When an extra Cu atom in amorphous SiBCN with 8% H (charge +2, Fermi level at mid-gap, mean over cells' lowest sites) is calculated with r2SCAN+rVV10 on r2SCAN geometries (remark: not checked against measurements; the glass is a bond-switching model; the guest binds to a flaw of the glass in some cells; an electronic state is unsure; the glass settled further in some cells), the solution energy (against bulk Cu) is 1.64 eV and the solution energy (against a free Cu atom) is -2.50 eV.
We ran r2SCAN on an unrelaxed geometry taken from a crystal on gaseous Ti(C4H9Se)2(C5H5)2 (C4H9Se has SMILES CC(C)(C)[Se-]) (from the crystal with space group C2/c, 2 formula units per primitive cell, an ordered model of a disordered crystal) and found that its energy of the S = 1 state relative to the S = 0 state is 146 kJ/mol.
When a fully strained (unrelaxed in-plane) epitaxial Fe layer on Ir(110) (2 monolayers) is calculated with r2SCAN+rVV10, the work function is 3.89 eV, the shortest distance from the first layer to substrate Ir is 2.66 Å, the Bader charge per atom of the first layer is 0.35 e, the magnitude of the top layer's Hirshfeld spin moment per atom is 3.29 μB and the top layer's d-band centre relative to the Fermi level is -1.63 eV.
We ran harmonic transition-state theory on optB88-vdW//rev-vdW-DF2 on COOH* → COH* + O* on Ir(211) (remark: the same calculation in rev-vdW-DF2 missed its lab check on barriers) and found that its log10 of the forward rate constant in s⁻¹ (200 °C) is -3.4, its log10 of the forward rate constant in s⁻¹ (300 °C) is -0.6, its log10 of the forward rate constant in s⁻¹ (400 °C) is 1.3 and its log10 of the backward rate constant in s⁻¹ (300 °C, per site at unit coverages) is -2.1.
We ran DFT-PBEsol on the band of the C-H stretch of CH bonded to two C and Ru (5 modes per cell) at the reacting site after the step Si-H* + RuCp2 → Si-Ru(C5H5)* + CpH on Si(100)-(2×1), with one H on each dimer atom (1.2 nm² cell) (remark: the product may have lower forms) and found that its mean length of the stretching bonds is 1.091 Å.
When the reaction NiCp(NO)* + H* → Ni(NO)* + CpH* on Ni-terminated δ-Ni2Si(100) (axes b < a < c) is calculated with RPBE//rev-vdW-DF2 (remark: this method puts whole depositions too far uphill), the reaction energy (each species adsorbed separately) is -0.39 eV.
We ran hybrid DFT (HSE06) on wurtzite GaN with Be on 8.33% of the cation sites and Si on 8.33% of the cation sites (stress-free, one quasi-random Ga40Be4Si4N48 cell) (remark: this method missed its lab check) and found that its calculated band gap (counting any defect levels) is 3.31 eV.
When an O atom (neighbours Ga at 1.93 Å (which has 5 O), Zn at 2.04 Å (4 O), In at 2.19 Å (6 O), In at 2.22 Å (6 O)) in InGaZnO₄ quenched into the amorphous state at 270 K ps⁻¹ (defect-free, quenched sample 4, 1 eV broadening, energy scale calibrated to ZnO's measured peak) is calculated with LAK with a full core hole on r2SCAN geometries (remark: not checked against measurements; a learned potential made the glass), the peak cross-section of the O K-edge absorption (1st of 2 peaks) is 1.24 Mb and the peak cross-section of the O K-edge absorption (2nd of 2 peaks) is 0.80 Mb.
When the reaction N-H* + Si2H6 → N-SiH3* + SiH4 on a-Si₃N₄ slab terminated by NH₂ (4.3 nm⁻²) and NH (4.3 nm⁻²) (1.16 nm² cell) is calculated with ωB97M-V//r2SCAN+rVV10 (remark: r2SCAN+rVV10 missed its lab check on barriers; a lower path may exist; its edge-sharing tetrahedra may be unusually reactive; one patch of a glass that a learned potential made; the slab has a lower form), the activation barrier (from the adsorbed state) is 1.46 eV and the transition-state energy (relative to the separated reactants) is 0.89 eV.
We ran DD-RSH-CAM on germanium at the tin position in rutile stannic oxide (P4₂/mnm, tetragonal) and found that its distance from the Ge atom to its nearest neighbour, O (charge +2) is 1.78 Å, its displacement of the Ge atom from the lattice site (charge +2) is 0.36 Å, its distance from the Ge atom to its nearest neighbour, O (charge +1) is 1.84 Å, its displacement of the Ge atom from the lattice site (charge +1) is 0.15 Å, its distance from the Ge atom to its nearest neighbour, O (charge 0) is 1.94 Å and its displacement of the Ge atom from the lattice site (charge 0) is 0.00 Å.
When an SnS-type monolayer of SnTe (at +4% strain along the zigzag axis with the other axis held, relaxed from a polar start) is calculated with DFT (LDA) (remark: not checked against measurements; the polar form is unstable; another form is lower than the polar one), the lattice constant along the armchair axis is 4.436 Å, the lattice constant along the zigzag axis is 4.613 Å, the thickness between its outer atomic planes is 3.06 Å, the polar displacement of the metals along the armchair axis is 0.066 Å, the in-plane 2D polarization is 67 pC/m and the effective charge of a metal atom over its polar displacement is 6.5 e.
When an O atom (bonded to 2 In and 1 Ga; 2.77 Å from the defect) at an O vacancy holding one H (charge +1; as H on metal; the missing O was bonded to 1 In and 2 Ga; nearest metals Ga at 1.8 Å, In at 1.9 Å, Ga at 2.2 Å, Ga at 3.6 Å and Ga at 3.7 Å) in amorphous mixed oxide of indium, gallium and zinc in the atomic proportions 1:2:1 is calculated with DFT (r2SCAN) (remark: not checked against measurements; a learned potential made the glass; includes a lasting rearrangement of the glass; without the cell's charged background, about 0.2 eV higher per unit of positive charge; with the core hole its sign may differ), the initial-state O 1s binding-energy shift (relative to its element's mean in the defect-free film) is -0.47 eV and the initial-state O 1s binding-energy shift (relative to the same atom without the defect) is -0.14 eV.
We ran r2SCAN+rVV10 on an N dangling bond bonded to three Ga in the Al₂SiO₅/GaN(0001) interfacial region (1.1 Å into the GaN from interface 2, the N face, (000-1), of GaN against Al2SiO5, total charge 0, reaction: N• + H2 → N-H + H) (remark: one path at one site in one model; a doubtful saddle; no saddle lies above both ends; the released atom ends up bonded, not free; not checked against measurements) and found that its energy of the transition state relative to the neutral dangling bond alone and H2 in the gas is 0.56 eV.
When the reaction CoH(PF3)2* → Co(PF3)2* + H* on Co/Si-terminated CoSi(100) is calculated with harmonic transition-state theory on RPBE//rev-vdW-DF2, the log10 of the forward rate constant in s⁻¹ (200 °C) is 9.0, the log10 of the forward rate constant in s⁻¹ (300 °C) is 9.8 and the log10 of the forward rate constant in s⁻¹ (400 °C) is 10.4.
When HfO₂ (monoclinic, P21/c) (clamped to the polar phase's (111) plane at -1% biaxial strain, in its own lowest orientation) is calculated with r2SCAN+rVV10 (remark: the monoclinic phase is strongly distorted), the effective coordination number of Hf is 6.3, the mean bond length of Hf is 2.112 Å, the effective coordination number of O is 3.3 and the mean bond length of O is 2.116 Å.
When SiH2(NHtBu)2 adsorbed on hydroxylated bixbyite Y2O3(111), with 3.1 bridging OH per nm² (coverage 0.52 per nm², intact) is calculated with RPBE-D3//r2SCAN+rVV10 (remark: not checked against measurements), the adsorption energy (negative if bound) is -1.72 eV.
We ran DFT-PBEsol on gallium(III) phosphide (F-43m, cubic) (in tension along [110], other stresses relaxed) and found that its true tensile stress (at 15% tensile strain) is 13.8 GPa, its true tensile stress (at 17.5% tensile strain) is 14.8 GPa, its true tensile stress (at 20% tensile strain) is 15.4 GPa, its true tensile stress (at 21.2% tensile strain) is 15.5 GPa, its true tensile stress (at 22.5% tensile strain) is 15.4 GPa and its true tensile stress (at 25% tensile strain) is 14.9 GPa.
When V_O near the interface of SiO₂ and Si₃N₄, with SiO₂ on top (4.1 Å into the amorphous SiO2 from interface 2, at a site bonded to 2 Si) is calculated with hybrid DFT (HSE06) (remark: one site in one model; not converged with the cell's size; this method missed its lab check), the transition level above valence band of amorphous SiO2 (+1/-1) is 4.28 eV and the transition level below conduction band of amorphous SiO2 (+1/-1) is 3.19 eV.
We ran PBE0-D3(BJ)//ωB97X-D3(BJ) on the gas-phase dissociative ionization e⁻ + ZnCpEt → ZnEt⁺ + Cp + 2 e⁻ (remark: not checked against measurements) and found that its thermochemical threshold energy at 0 K is 9.92 eV.
We ran HSE06 on r2SCAN geometries on an O atom (bonded to 4 Zn at 1.90 to 2.03 Å) in amorphous mixed oxide of indium, gallium and zinc in the atomic proportions 1:3:6 (defect-free, quenched sample 4) (remark: such values missed their lab check; a learned potential made the glass) and found that its quadrupole coupling C_Q of ¹⁷O is -2.52 MHz.
When the gas-phase dissociation Sn(SiMe3)Cl3⁻ → SnCl3⁻ + SiMe3 is calculated with ωB97M-V//ωB97X-D3(BJ) (remark: not checked against measurements), the dissociation energy at 0 K is 0.66 eV.
When wurtzite GaN co-doped with Zn (25% of cation sites) and Ti (25% of cation sites) (stress-free, one quasi-random Ga24Zn12Ti12N48 cell, single domain) is calculated with DFT (r2SCAN) (remark: not checked against measurements), the elastic constant C11 is 291 GPa, the elastic constant C12 is 133 GPa, the elastic constant C13 is 116 GPa, the elastic constant C33 is 289 GPa and the elastic constant C44 is 74 GPa.
We ran PBE0-D3(BJ)//ωB97X-D3(BJ) on dissociative ionization of gas-phase CHF₂CF₂CHF₂ by electron impact to give CHF₂CF₂CF₂⁺ + H + 2e⁻ (parent molecule: 1,1,2,2,3,3-hexafluoropropane) and found that its thermochemical threshold energy at 0 K is 13.07 eV.
When SiH₃CH₃* dissociation into CH₃* and SiH₃* on Cu(111) is calculated with harmonic transition-state theory on rev-vdW-DF2 (remark: this method missed its lab check on barriers; a lower path, on which other bonds change too, may exist), the log10 of the forward rate constant in s⁻¹ (200 °C) is -4.1, the log10 of the forward rate constant in s⁻¹ (300 °C) is -1.1, the log10 of the forward rate constant in s⁻¹ (400 °C) is 0.9, the log10 of the backward rate constant in s⁻¹ (300 °C, per site at unit coverages) is 2.3 and the log10 of the reaction probability per collision from the gas (300 °C) is -13.5.
When an O atom (bonded to 3 Ga at 1.84 to 1.98 Å) (the 4th highest in coupling of 4 such) in indium gallium oxide (amorphous, 1 In per 5 Ga) (defect-free, quenched sample 1) is calculated with DFT (r2SCAN) (remark: such values missed their lab check; a learned potential made the glass), the quadrupole coupling C_Q of ¹⁷O is 5.36 MHz and the field-gradient asymmetry η is 0.46.
When the reaction CN* → C* + N* on Si-terminated Mo5Si3(110) is calculated with optB88-vdW//rev-vdW-DF2 (remark: not checked against measurements), the reaction energy (each species adsorbed separately) is 0.11 eV.
When the Σ29 (730)[001] symmetric tilt grain boundary in bcc Ta is calculated with RPBE (remark: not checked against measurements), the work of separation is 3.26 J/m².
When the gas-phase dissociative ionization e⁻ + BMe(OiPr) → BMe⁺ + OiPr + 2 e⁻ is calculated with CCSD(T)//ωB97X-D3(BJ) (remark: not checked against measurements), the thermochemical threshold energy at 0 K is 13.56 eV.
We ran LDA + Landauer transport on the CsCl-type RuAl(110) / 14.3 O atoms per nm² / CsCl-type RuAl(110) junction (listed from the bottom up, close-packed rows parallel) (remark: the same calculation in r2SCAN missed its lab check on sharp joins of pure metals; an idealized interface; its magnetic state is unsure; a lower structure may exist) and found that its specific resistance of one spin channel alone (spin up) is 12.1 fΩ m² and its specific resistance of one spin channel alone (spin down) is 12.1 fΩ m².
We ran DFT (r2SCAN) on an O atom (bonded to 3 In and 1 Zn; 4.00 Å from the defect) at interstitial H (charge +1; as a hydroxyl; nearest metals In at 2.6 Å, In at 2.7 Å, In at 2.7 Å, Zn at 2.8 Å and Ga at 3.2 Å) in amorphous mixed oxide of indium, gallium and zinc in the atomic proportions 2:1:1 (remark: not checked against measurements; a learned potential made the glass; without the cell's charged background, about 0.2 eV higher per unit of positive charge; with the core hole its sign may differ) and found that its initial-state O 1s binding-energy shift (relative to its element's mean in the defect-free film) is 0.01 eV and its initial-state O 1s binding-energy shift (relative to the same atom without the defect) is 0.18 eV.
When the Ne–Te pair (neutral atoms, isolated) (lowest electronic state found, classical scattering by the repulsive part of the potential, Te striking Ne at rest, by laboratory energy) is calculated with scalar-relativistic r2SCAN (remark: not checked against measurements), the nuclear stopping cross section (at 732 eV) is 594 eV Å², the nuclear stopping cross section (at 2197 eV) is 1090 eV Å², the nuclear stopping cross section (at 7323 eV) is 1780 eV Å² and the nuclear stopping cross section (at 21970 eV) is 2500 eV Å².
We ran r2SCAN+rVV10 on the etch step CH3F(g) → CH3 (on 1 O) + F (on 2 Zn) (CH3F breaking its C-F bond) on pristine wurtzite ZnO(10-10) (1.34 nm² cell) (remark: not checked against measurements) and found that its activation barrier (from the adsorbed state) is 1.80 eV, its transition-state energy (relative to the separated reactants) is 1.18 eV and its reverse barrier is 2.77 eV.